Simulation summary

crystal & space group & system & functional & result \\
\hline
CrB-type YSi & Cmcm, orthorhombic & - & RPBE & average volume per atom 22.1 Å3/atom \\
SnTiCd$_{2}$O$_{6}$ & R3, rhombohedral & under biaxial strain of +2% in the (0001) plane, other dimensions fixed & r2SCAN meta-GGA & mean NN distance 2.054 Å; minimum first-shell coordination distance d$_{min}$ of Sn 2.061 Å; longest Sn bond length in the first coordination shell 2.145 Å \\
NiAgLiTe$_{2}$ & C2/m, monoclinic & - & GGA-PBEsol & DOS within ~0.2 eV of E$_{F}$ 0.571 states/eV per atom \\
Zn$_{5}$HgS$_{6}$ & Pm, monoclinic & in the HgZn$_{5}$Se$_{6}$ lattice & DFT-LDA & calculated E$_{g}$^dir 0.902 eV \\